DFT results

NiSnV2O8 in C2/m by GGA-PBE (remark: doubtful) → hole mass (harmonic mean over directions) 7.672 m_e
DyCoGe in Pnma by GGA-PBE → lattice constant a 6.920 Å, lattice constant b 4.249 Å, lattice constant c 7.126 Å
Al3AsSb2 in P3m1 by DFT-LDA (remark: without LO-TO splitting) → top optical phonon 361 cm⁻¹
ThCr2Si2-type BaRu2As2 in I4/mmm, -2.25% biaxial strain in the (001) plane by SCAN → volume 21.0 Å³ per atom
GaAlNP in P3m1, -0.8% isotropic strain within the (0001) plane by HSE06 hybrid DFT → calculated band gap 0.00 eV
Co4C2AsCl in P-6m2 by r2SCAN meta-GGA → lattice constant a 3.012 Å, lattice constant c 10.97 Å, density 7.130 g/cm³, mean distance to the nearest neighbour 2.092 Å
SiC in P-6m2, P-6m2 symmetry prior to optimization by LAK (remark: doubtful: it includes the strain energy of another functional's geometry) → energy of formation 0.18 eV per atom [experiment: SiC (phase not stated): formation enthalpy -65.3 kJ/mol (298 K, marked uncertain)]
GeSSe in P3m1 by PBE+D3(BJ) → lowest optical phonon at the zone centre (negative if imaginary) 140.9 cm⁻¹
Ba2ZrRuO6 in Fm-3m, under 1.5 GPa pressure by GGA-PBE (remark: doubtful: the average over energy may be far from the value at the Fermi level itself, and can even change the other way) → spin polarisation near the Fermi level -94.08 %
ordered Au2PbP1.5Sb0.5 in Cm, under uniaxial strain of +2% in the [100] direction, other dimensions fixed by GGA-PBEsol → mean distance to the nearest neighbour 2.450 Å, shortest distance from Au to its first shell of neighbours 2.302 Å, longest distance from Au to its first shell of neighbours 2.936 Å
CuAu-ordered GaP0.5As0.5 in P-4m2 by HSE06 hybrid DFT → calculated smallest direct gap 1.702 eV [experiment: GaP0.5As0.5 (alloy, F-43m): smallest direct gap 2.04 eV (polycrystal, 1e+17 carriers per cm³, 300 K, electroreflectance)]
Ta2SiGe in Immm by GGA-PBE → volume 16.4 Å³ per atom
In2PBr, sheet, -1.2% biaxial strain in its plane by HSE06@PBE (remark: doubtful: the k-points may have missed a band edge, or a crossing of bands) → calculated band gap 0.58 eV
LaRh2B2C in I4/mmm, using the LaNi2B2C cell parameters by GGA-PBE → calculated band gap 0.00 eV
WMoSe4, sheet, -1.6% biaxial strain in its plane by optB86b-vdW (remark: doubtful) → mean electron mass 0.68 electron masses
hexagonal close-packed Nb by r2SCAN meta-GGA → density of states within about 0.2 eV of the Fermi level 1.306 states/eV per atom, mean Fermi velocity 5.001 10⁵ m/s
K2Fe2O3 in I213 by r2SCAN meta-GGA → largest spin moment on one atom 3.480 μB
AuScZr2O6 in Pmm2 by GGA-PBEsol → volume 14.0 Å³ per atom
B20 RuGe in P213, -0.75% biaxial strain in the (001) plane by GGA-PBEsol → volume 14.0 Å³ per atom
zinc-blende Sn0.5Ge0.5, under 1.5 GPa pressure by DFT-LDA → volume 27.4 Å³ per atom
MgAgCu in Imma, under uniaxial strain of -1% in the [010] direction by GGA-PBEsol → volume 16.3 Å³ per atom
In3Ga2AlN6 in Cm by r2SCAN+D3(BJ) → hole mass (harmonic mean over directions) 0.369 m_e
ordered Sn0.5Si0.5O2 in R-3m by GGA-PBEsol → lowest optical phonon at the zone centre (negative if imaginary) -131.4 cm⁻¹
ordered In0.5Al0.5N in P3m1, (10-10) in-plane biaxial strain of +2%, no out-of-plane cell relaxation by HSE06@PBE → calculated smallest direct gap 1.781 eV [experiment: In0.5Al0.5N (alloy, wurtzite, P63mc): optical gap 2.56 eV (film, sputtered on sapphire, degenerate n-type 10^20-10^21 cm-3, Burstein-Moss shifted)]